Calculated properties

With RPBE//rev-vdW-DF2, we obtain for the elementary step CH3OH* + I* ⟶ CH3O* + HI* on I-precovered Mo(321) at 5.4 I per nm² (lateral cell area: 1.11 nm²) (remark: not checked against measurements) a reaction energy (each species adsorbed separately) of -0.14 eV.